r2SCAN+rVV10 run on amorphous SiO2 with 4.1 OH per nm², NH3 adsorbed on a full inhibitor layer of bis(dimethylamino)dimethylsilane (bound by SiMe2(NMe2)2 + H* → SiC4H12N* + C2H7N; 2.1 per nm²), 1.45 nm² cell (remark: one patch of a glass that a learned potential made; the slab has a lower form) finished: closest N···H contact, N of the molecule to H of the surface = 1.61 Å, q_Bader of the adsorbed molecule = 0.07 e
r2SCAN+rVV10 run on a-HfO2 (6.7 OH/nm²), (tert-butyl)(dimethylamino)dimethylsilane adsorbed, 1.19 nm² periodic slab model (remark: one patch of a glass that a learned potential made) finished: closest N···H contact, N of the molecule to H of the surface = 1.84 Å, q_Bader of the adsorbed molecule = 0.05 e